Calculated properties

r2SCAN, of the electrons alone, at long wavelengths gives Al2BP3O12 in P1 an index of refraction of 1.502 and a n_max − n_min of 0.008.